- BaBi2O6 (space group P-31m, No. 162), (11-20)-oriented surface, film thickness 11.2 Å: mBEEF valence band maximum below the vacuum level 7.5 eV
- La2NiPtO6 (space group P21/c), (010) surface, 5.7 Å film: DFT (r2SCAN) valence band maximum below the vacuum level 5.2 eV